| crystal | symmetry | functional | result |
|---|---|---|---|
| Ni-Cu-Sn compound Ni12CuSn3 | P4/mmm | DFT (r2SCAN) | magnetization 0.18 T; spin polarisation P(EF) -64 % |
| Zn2FeV3O8 | R-3m | r2SCAN+U | magnetization 0.078 T |
| GdK3Sb2O6 | P-3m1 | DFT (r2SCAN) | magnetization 0.36 T |
| Eu(H2SO4)2(HSO4)2 | P-1 | r2SCAN+rVV10 | magnetization 0.26 T |